Computed values

formula & space group & theory & long-wavelength limit of the optical refractive index n$_{∞}$ & high-frequency relative permittivity & n(589 nm) & zero-frequency electronic birefringence Δn(0) & Δn(589 nm) & photon energy at which the direct absorption coefficient reaches 1 μm⁻¹ [eV] \\
\hline
orthorhombic PdSeS & P2$_{1}$2$_{1}$2$_{1}$, orthorhombic & r2SCAN+rVV10 shifted to the HSE06 gap & 3.42 & 11.7 & 4.53 & 0.903 & 1.621 & 1.65 \\